Calculated properties

Ir in Fm-3m, He trapped at a vacancy, He next to 12 Ir by r2SCAN → ħω_min of the three He normal modes (frozen host) 66 meV, second-lowest of the three local vibrational mode energies of He (host atoms fixed) 66 meV, energy of the highest of the three local vibrational modes of He in a frozen host lattice 66 meV